Calculated properties

PBEsol predicts that CrFe2Te4 (Cm) (in the CrV2Te4 lattice) has a calculated E_gap of 0.00 eV.

MACE-MPA-0 (machine-learned potential) gives MnCoTiSi2 (I-4m2) a volume per atom of 13.4 Å³ per atom.

HSE06 predicts that Cd6S5Te (R3) (under uniaxial strain of +1% in the [1-100] direction, other dimensions fixed) has a me* of 0.16 m0.

PBEsol predicts that MgHfNi4 (F-43m) has a polycrystalline Poisson's ratio ν (Hill average) of 0.298, an aggregate compressional wave velocity VP of 5.477 km s⁻¹, a shear sound speed (polycrystalline) of 2.940 km s⁻¹ and a θD from elastic constants of 417.4 K.